First-principles data

r2SCAN meta-GGA predicts that a Zn atom (bonded to 4 O; 3.64 Å from the defect) at interstitial H (charge -1; as a hydroxyl; nearest metals Zn at 2.4 Å, Ga at 2.4 Å, In at 2.6 Å, In at 2.8 Å and Zn at 3.0 Å) in amorphous In-Ga-Zn oxide (In:Ga:Zn = 2:1:3) (remark: such values missed their lab check; a learned potential made the glass; metals trap two of the electrons, and in HSE06 such forms are almost never as stable as charge +1; the sign means little, as η is near 1) has a quadrupole coupling C_Q of ⁶⁷Zn of -19.9 MHz and a field-gradient asymmetry η of 0.92. LAK on r2SCAN geometries gives a Zn atom (bonded to 4 O; 2.78 Å from the defect) at interstitial H (charge -1; as H on metal; nearest metals Zn at 1.8 Å, Zn at 1.8 Å, Zn at 2.6 Å, Zn at 2.8 Å and Zn at 2.8 Å) in amorphous Ga-Zn oxide (Ga:Zn = 1:5) (remark: such values missed their lab check; a learned potential made the glass; usually not the lowest form at this charge) a quadrupole coupling C_Q of ⁶⁷Zn of -15.1 MHz. HSE06 on r2SCAN geometries predicts that a Zn atom (bonded to 3 O; to 4 O without the defect; 2.59 Å from the defect) at an O vacancy holding one H (charge +1; as H on metal; the missing O was bonded to 1 Ga and 3 Zn; nearest metals Ga at 1.7 Å, Zn at 2.2 Å, Zn at 2.3 Å, Zn at 2.6 Å and Zn at 3.4 Å) in a-Ga-Zn-O (cation ratio Ga:Zn = 1:2) (remark: such values missed their lab check; a learned potential made the glass) has a quadrupole coupling C_Q of ⁶⁷Zn of 50.2 MHz. r2SCAN meta-GGA predicts that a Zn atom (bonded to 4 O; 3.31 Å from the defect) at an O vacancy (charge +2; the missing O was bonded to 4 Zn; nearest metals Zn at 1.7 Å, Zn at 2.4 Å, Zn at 2.7 Å, Zn at 2.9 Å and In at 3.1 Å) in amorphous In-Zn oxide (In:Zn = 1:5) (remark: such values missed their lab check; a learned potential made the glass; includes a lasting rearrangement of the glass) has a quadrupole coupling C_Q of ⁶⁷Zn of -23.0 MHz and a field-gradient asymmetry η of 0.83. r2SCAN meta-GGA predicts that a Zn atom (bonded to 4 O; 3.41 Å from the defect) at an O vacancy (charge +2; the missing O was bonded to 2 Ga and 1 Zn; nearest metals Ga at 2.3 Å, Ga at 2.5 Å, Ga at 2.6 Å, Zn at 3.1 Å and Ga at 3.4 Å) in a-Ga-Zn-O (cation ratio Ga:Zn = 2:1) (remark: such values missed their lab check; a learned potential made the glass) has a quadrupole coupling C_Q of ⁶⁷Zn of 10.3 MHz and a field-gradient asymmetry η of 0.89. HSE06 on r2SCAN geometries predicts that a Zn atom (bonded to 4 O; 2.98 Å from the defect) (the lower in coupling of 2 such) at interstitial H (charge -1; as H on metal; nearest metals In at 1.8 Å, Zn at 1.9 Å, Zn at 2.5 Å, Zn at 3.0 Å and Zn at 3.0 Å) in amorphous In-Ga-Zn oxide (In:Ga:Zn = 1:3:6) (remark: such values missed their lab check; a learned potential made the glass; usually not the lowest form at this charge) has a quadrupole coupling C_Q of ⁶⁷Zn of -19.2 MHz. HSE06 on r2SCAN geometries gives a Zn atom (bonded to 4 O; to 5 O without the defect; 3.76 Å from the defect) at an O vacancy with one H 2.9 Å away (charge -1; as H on metal; the missing O was bonded to 4 Zn; the metals nearest to the vacant site are Zn at 1.5 Å, Zn at 1.6 Å, Zn at 1.8 Å, Zn at 2.3 Å and Zn at 3.2 Å) in a-In-Zn-O (cation ratio In:Zn = 1:2) (remark: such values missed their lab check; a learned potential made the glass; it may ionize in a larger cell; metals trap two of the electrons, and in HSE06 such forms are almost never as stable as charge +1) a quadrupole coupling C_Q of ⁶⁷Zn of -13.6 MHz. HSE06 on r2SCAN geometries gives a Zn atom (neighbours O at 1.91, 2.03 and 2.05 Å; H at 1.67 Å; nearest metal Zn at 2.84 Å; 1.67 Å from the defect) at interstitial H (charge -1; as H on metal; nearest metals Zn at 1.7 Å, In at 2.1 Å, In at 3.0 Å, Zn at 3.3 Å and In at 3.9 Å) in a-In-Zn-O (cation ratio In:Zn = 2:1) (remark: such values missed their lab check; a learned potential made the glass; usually not the lowest form at this charge) a quadrupole coupling C_Q of ⁶⁷Zn of -20.1 MHz and a field-gradient asymmetry η of 0.77. LAK on r2SCAN geometries predicts that a Zn atom (bonded to 4 O at 1.94 to 2.07 Å) (the higher in coupling of 2 such) in a-In-Zn-O (cation ratio In:Zn = 1:3) (defect-free, quenched sample 5) (remark: such values missed their lab check; a learned potential made the glass) has a quadrupole coupling C_Q of ⁶⁷Zn of 29.5 MHz. r2SCAN with semicore states predicts that a Zn atom (bonded to 4 O at 1.96 to 2.12 Å) in a-Ga-Zn-O (cation ratio Ga:Zn = 1:1) (defect-free, quenched sample 8) (remark: such values missed their lab check; a learned potential made the glass) has a quadrupole coupling C_Q of ⁶⁷Zn of -18.4 MHz. HSE06 on r2SCAN geometries predicts that a Zn atom (bonded to 4 O; 3.84 Å from the defect) at an O vacancy with one H 2.2 Å away (charge -1; as H on metal; the missing O was bonded to 2 Ga and 1 Zn; the metals nearest to the vacant site are Ga at 1.6 Å, Ga at 1.6 Å, Zn at 2.1 Å, Ga at 3.2 Å and Zn at 3.4 Å) in amorphous InGaZnO4 quenched at 3 K/ps (remark: such values missed their lab check; a learned potential made the glass; metals trap two of the electrons, and in HSE06 such forms are almost never as stable as charge +1) has a quadrupole coupling C_Q of ⁶⁷Zn of -23.2 MHz.